Within optB88-vdW on rev-vdW-DF2 geometries, an ordered monolayer of the thiol C4H10S (R-SH → RS* + H*, R = butyl, H* on a surface anion) on bare (10-10)-oriented GaN surface (2.43 molecules/nm², 2 per cell) (remark: this kind of calculation missed its lab check; such changes were mostly too negative) is found to have a change in work function on coating (the step in the vacuum level, with no band bending) of -0.86 eV.
An ordered monolayer of the phosphonic acid C12H27O3P (R-PO(OH)2 → RPO3H* + H*, R = dodecyl, H* on a surface anion) on α-Al2O3 (surface orientation (1-102), no adsorbates) (2.74 molecules/nm², 2 per cell) was studied in rev-vdW-DF2 (remark: this kind of calculation missed its lab check; such changes were mostly too negative; protons moved, so the layer isn't quite the equation's product), where its change in work function on coating (the step in the vacuum level, with no band bending) equals -0.23 eV.
An ordered monolayer of the phosphonic acid C11H23O3P (R-PO(OH)2 → RPO3H* + H*, R = undec-10-enyl, H* on a surface anion) on clean wurtzite ZnO(10-10) (3.98 molecules/nm², 2 per cell) was studied in r2SCAN+rVV10 on rev-vdW-DF2 geometries (remark: this kind of calculation missed its lab check; such changes were mostly too negative; a proton has passed between the heads, so the equation gives their average form), where its change in work function on coating (the step in the vacuum level, with no band bending) equals 0.21 eV.
An ordered monolayer of the carboxylic acid C13H26O2 (R-COOH → RCOO* + H*, R = dodecyl, H* on a surface anion) on bare tetragonal SrTiO3(001), SrO-ended (3.3 molecules/nm², 1 per cell) was studied in r2SCAN+rVV10 on rev-vdW-DF2 geometries (remark: this kind of calculation missed its lab check; such changes were mostly too negative), where its change in work function on coating (the step in the vacuum level, with no band bending) equals 1.64 eV.
An ordered monolayer of the alkyne C14H26 (R-C≡CH → RCC* + ½ H2, R = dodecyl) on bare Pt(111) (4.28 molecules per nm², 2 per cell) was studied in BEEF-vdW on rev-vdW-DF2 geometries (remark: this kind of calculation missed its lab check; such changes were mostly too negative), where its change in work function on coating equals -2.33 eV.
An ordered monolayer of the carboxylic acid C19H38O2 (R-COOH → RCOO* + H*, R = octadecyl, H* on a surface anion) on bare (10-10)-oriented AlN surface (3.24 molecules/nm², 1 per cell) was studied in optB88-vdW on rev-vdW-DF2 geometries (remark: this kind of calculation missed its lab check; such changes were mostly too negative), where its change in work function on coating (the step in the vacuum level, with no band bending) equals -1.49 eV.
An ordered monolayer of the phosphonic acid C6H7O3P (R-PO(OH)2 → RPO3* + H2, R = phenyl) on pristine (111) facet of Rh (3.22 molecules/nm², 1 per cell) was studied in BEEF-vdW on rev-vdW-DF2 geometries (remark: this kind of calculation missed its lab check; such changes were mostly too negative), where its change in work function on coating equals -0.89 eV.
An ordered monolayer of the carboxylic acid C13H10O2 (R-COOH → RCOO* + H*, R = biphenyl-4-yl, H* on a surface anion) on bare rutile TiO2(110) (5.23 molecules/nm², 2 per cell) was studied in BEEF-vdW on rev-vdW-DF2 geometries (remark: this kind of calculation missed its lab check; sensitive to the slab's thickness; such changes were mostly too negative; not every molecule is bonded to the surface; protons moved, so the layer isn't quite the equation's product), where its change in work function on coating (the step in the vacuum level, with no band bending) equals -2.44 eV.
An ordered monolayer of the phosphonic acid C11H23O3P (R-PO(OH)2 → RPO3H* + ½ H2, R = undec-10-enyl) on bare Ir(111) (5.24 molecules per nm², 1 per cell) was studied in optB88-vdW on rev-vdW-DF2 geometries (remark: this kind of calculation missed its lab check; such changes were mostly too negative; noisy by about 0.05 eV), where its change in work function on coating equals -2.29 eV.